DFT results

compound & symmetry & case & theory & remark & result & measured \\
\hline
NiSc & Pm3̄m, cubic & - & RPBE & - & a 3.2033 Å & a = 3.171 Å (CsCl type) \\
SiFI₃* → SiFI₂* + I* on the Si-terminated tetragonal WSi₂(112) surface & - & - & optB88-vdW//rev-vdW-DF2 & not checked against measurements; the surface itself rearranges & ΔE_rxn (species adsorbed separately) -1.56 eV & - \\
Os2Al3 & I4/mmm & 0.2 at.% excess Al & PBEsol + transition-state theory with r2SCAN vibrations & the same calculation in r2SCAN missed its lab check on diffusion in compounds; a lower path may exist; uses lower magnetic states in which it wasn't relaxed & activation energy for net-transport (non-tracer) diffusion of Os along the c axis at 300 °C 3.55 eV; lg D of Os parallel to c at 100 °C, mass-transport diffusivity rather than tracer diffusivity, D in cm² s⁻¹ -52.4; lg D of Os parallel to c at 300 °C, mass-transport diffusivity rather than tracer diffusivity, D in cm² s⁻¹ -35.7; lg D of Os parallel to c at 400 °C, mass-transport diffusivity rather than tracer diffusivity, D in cm² s⁻¹ -31.0 & - \\
FeSi-type RuSi & P2₁3, cubic & interstitial tungsten & r2SCAN & - & dNN(W–Ru) at q = +4 2.27 Å; dNN(W–Si) at q = +2 2.30 Å & - \\
low-cristobalite SiO₂ (101) facet terminated by single silanols at 4.9/nm² & - & Si atom (in H2ISi; bonded to 2 H and I, and to O of the surface) of the adsorbed product of the step O-H* + SiH2I2 → O-SiH2I* + HI, surface coverage 0.61 nm⁻² & PBEsol ΔSCF on r2SCAN+rVV10 geometries & its lab check passed, but had no case like this; the product may have lower forms & Si 2p3/2 core ionization energy (relative to the vacuum level of the surface with no adsorbate, calibrated using one experimental peak) 107.72 eV; Si 2p3/2 relative binding energy (substrate line set to zero) -0.68 eV & - \\
amorphous Ga-Zn-O with Ga:Zn = 1:1 & - & O atom (neighbours Ga at 1.80 Å (which has 4 O), Zn at 1.94 Å (5 O), Zn at 1.96 Å (4 O)), pristine, quenched model 2 & r2SCAN & not checked against measurements; a learned potential made the glass & ΔEB(O 1s, initial state) with respect to the pristine-film O average -0.35 eV & - \\
OH adlayer/ε-TaN(101̄1) (N-terminated) & - & slab cell with a surface area of 1.12 nm² & RPBE//rev-vdW-DF2 & not checked against measurements & average formation energy per adsorbate at a coverage of 0.9 nm⁻², relative to gas-phase H₂O and H₂ -1.63 eV; average formation energy per adsorbate at a coverage of 3.6 nm⁻², relative to gas-phase H₂O and H₂ -1.66 eV; average formation energy per adsorbate at a coverage of 5.4 nm⁻², relative to gas-phase H₂O and H₂ -1.43 eV; average formation energy per adsorbate at a coverage of 7.1 nm⁻², relative to gas-phase H₂O and H₂ -1.33 eV; average formation energy per adsorbate at a coverage of 8.9 nm⁻², relative to gas-phase H₂O and H₂ -1.22 eV; average formation energy per adsorbate at a coverage of 10.7 nm⁻², relative to gas-phase H₂O and H₂ -1.04 eV & - \\
a-InGaZnO (In:Ga:Zn = 1:1:2) & - & O atom (bonded to 1 Ga and 2 Zn; 3.70 Å from the defect) at an O vacancy (charge 0; the missing O was bonded to 1 In, 1 Ga and 2 Zn; nearest metals In at 1.5 Å, Zn at 2.2 Å, Zn at 2.3 Å, Ga at 2.7 Å and Zn at 3.5 Å) & r2SCAN & such values missed their lab check; a learned potential made the glass & nuclear quadrupole coupling constant C_Q of ¹⁷O 4.39 MHz; asymmetry ηQ of the quadrupole coupling tensor 0.72 & - \\
(100) silicon with a 2×1 dimer reconstruction and every dimer atom singly Cl-terminated & - & etch step (*Si)2SiCl2 + HF(g) → (*Si)SiCl2F + *SiH (HF breaking the Si-Si back bond; once the site has reacted with 1 Cl2), A_cell = 1.18 nm² & RPBE//r2SCAN+rVV10 & not checked against measurements; includes the strain of a crowded layer & ΔE_ads prior to reaction (< 0 when bound) 0.06 eV; reaction energy from separated reactants to product -1.29 eV; energy of reaction from isolated reactants to product at the most favorable site sampled -1.43 eV & - \\
aqueous cleavage of the Si-O bond of Si(CH3)3-OSi(CH3)2(OSi(CH3)3) by OH⁻ & - & 1 M etchant, 3 more waters treated explicitly, associative channel & LC-ωPBE-D3(BJ)/SMD//B3LYP-D4 & this method missed its lab check & reactant-complex free energy at 25 °C, referenced to the free reactants 36.2 kJ mol⁻¹; G(TS1) − G(separated reactants) for Si–O formation at 25 °C 91.2 kJ mol⁻¹; Gibbs free energy of the intermediate (adduct) relative to the separated reactants at 25 °C 75.9 kJ mol⁻¹; Gibbs free energy of TS2 (Si–O bond cleavage) relative to the separated reactants at 25 °C 97.4 kJ mol⁻¹; Gibbs free energy of the product complex relative to the separated reactants at 25 °C 25.7 kJ mol⁻¹ & - \\
wurtzite AlN & P63mc & Hf on Al's site, charge +1 & r2SCAN & such values missed their lab check, which had only other elements & initial-state EB(defective) − EB(pristine) for Al 2p, averaged over 3 atoms 3.1 Å from the defect center 0.58 eV; Al 2p BE(defective) − BE(pristine), initial state only, 6-atom mean for the lower-valued of 2 kinds of site at 3.2 Å from the defect centre 0.52 eV; initial-state Al 2p core-level shift (CLS, binding-energy scale) from pristine bulk for one atom in the shell 3.2 Å from the defect center, higher in value of the shell's 2 site classes 0.57 eV; Al 2p initial-state CLS (binding-energy scale, perfect-crystal reference) of one atom at a distance of 4.9 Å from the defect centre 0.60 eV & - \\
Y-O bond breaking by H₃PO₄(aq) in Y₂O₃ modeled as an Y(OH)F(H₂O)-OY(OH)₂(H₂O) cluster & - & explicit solvation by 3 further H2O, 1 mol dm⁻³ etchant, mechanism in which the metal first coordinates the new ligand & r2SCAN-D4/SMD//B3LYP-D4 & this method missed its lab check; the change with temperature is unreliable; the vibrations don't confirm a saddle; the metal has fewer neighbors than in many solids, so may react far more easily than its film; the metal may hold too few waters; ωB97M-V's barriers on metals are below measured ones; forms with a further bridge, which can be much lower, were left out & log10 of the reaction rate per bond in 1/s from the Eyring equation at 80 °C with 1 M etchant 8.6; log10 of the reaction rate per bond in 1/s from the Eyring equation at 160 °C with 1 M etchant 9.5 & - \\
a-InGaZnO (In:Ga:Zn = 2:2:1) & - & Ga atom (bonded to 4 O at 1.80 to 1.85 Å), pristine, quenched model 2 & r2SCAN & such values missed their lab check; a learned potential made the glass & gallium-71 quadrupolar coupling C_Q -15.1 MHz; asymmetry ηQ of the quadrupole coupling tensor 0.89 & - \\
gas-phase dissociative ionization e⁻ + SeH(OMe) → SeH⁺ + OCH3 + 2 e⁻ & - & - & r2SCAN-D4//ωB97X-D3(BJ) & not checked against measurements & reaction threshold energy from thermochemistry at 0 K 11.77 eV & - \\
the aqueous reaction Si(OH)(NH2)(SiH3)2 + H2O → Si(OH)2(NH2)(SiH3) + SiH4 & - & undissociated molecules at 1 mol/L in pure water, no explicit solvent & PBE0-D3(BJ)/SMD//B3LYP-D4 & checked against only a few measurements & Gibbs free energy change for the reaction at 25 °C -100.2 kJ mol⁻¹ & - \\
two-atom system of uncharged B and Si in free space & - & lowest-energy state found, with respect to the isolated atoms & scalar-relativistic ωB97M-V & not checked against measurements & interaction energy at a separation of 0.3 Å 795.3 eV; interaction energy at a separation of 0.35 Å 562.3 eV; interaction energy at a separation of 0.4 Å 403.6 eV; interaction energy at a separation of 0.45 Å 294.3 eV; interaction energy at a separation of 0.5 Å 218.2 eV; interaction energy at a separation of 0.6 Å 126.4 eV & - \\